First-principles data

| Crystal | Case | Functional | Remark | Transition-state energy relative to that on the clean surface, both referenced to the gas phase [eV] |
|---|---|---|---|---|
| reaction Ru(C6H6)(chd)* → Ru(cyclo[CH2CHCHCHCHCH])(C6H6)* + H* on Ru(10-15) precovered with 5.9 NH per nm² | 1.69 nm² cell, chd: 1,3-cyclohexadiene | optB88-vdW//rev-vdW-DF2 | the same calculation in rev-vdW-DF2 missed its lab check on clean surfaces' barriers; the barrier may be far too high, as the path may not begin at the reactant's lowest pose; the layer rearranges into a higher form than its reference, and a lower one may exist; the search may have missed a lower arrangement of the layer; DFT didn't follow the whole path; the clean surface's value is doubtful | 2.29 |
| surface reaction Mo((CH$_{3}$)$_{3}$CN)2Cl$_{2}$(a) → Mo((CH$_{3}$)$_{3}$CN)2Cl(a) + Cl(a) on Mo(110) with a preadsorbed O density of 11.4 nm⁻² | A = 1.75 nm² | r2SCAN+rVV10//rev-vdW-DF2 | the same calculation in rev-vdW-DF2 missed its lab check on clean surfaces' barriers; the layer has a lower arrangement that the search missed; the barrier may be too high, as the path starts above the reactants' lowest state; the layer rearranges into a higher form than its reference, and a lower one may exist; the clean surface's value is doubtful | 4.41 |
| decomposition of Ni(CH$_{2}$CHCH$_{2}$)$_{2}$* to Ni(CH$_{2}$CHCH$_{2}$)* + CH$_{2}$CHCH$_{2}$* on CH$_{2}$CHCH$_{2}$-covered Ni/Si-terminated NiSi(111) at 1.7 CH$_{2}$CHCH$_{2}$/nm² | A = 1.16 nm² | r2SCAN+rVV10//rev-vdW-DF2 | the same calculation in rev-vdW-DF2 missed its lab check on clean surfaces' barriers; the layer rearranges into a higher form than its reference, and a lower one may exist; it binds differently on the clean surface | 0.76 |
| the reaction CH3OH* → CH2OH* + H* on Rh(211) precovered with 1.7 acac per nm² | 1.78 nm² cell, acac: acetylacetonate | r2SCAN+rVV10//rev-vdW-DF2 | the same calculation in rev-vdW-DF2 missed its lab check on clean surfaces' barriers; the barrier may be too high, as the path starts above the reactants' lowest state; the slab's lower magnetic state isn't used; the clean surface's cell may differ in width | 0.10 |
| reaction Ir(EtCp)(chd)* → Ir(chd)* + (EtCp)* on Ir(111) precovered with 7.4 O per nm² | 1.61 nm² cell, chd: 1,3-cyclohexadiene | rev-vdW-DF2 | this method missed its lab check on clean surfaces' barriers; only an estimate, as no saddle converged; it binds differently on the clean surface; the clean surface's value is doubtful | 0.35 |